With DFT-r2SCAN, we obtain for rhombohedral Zn$_{17}$ScLa (R3m) a reflectance (450 nm) of 68 %, a reflectance (550 nm) of 65 %, a reflectance (633 nm) of 61 % and a reflectance (650 nm) of 61 %.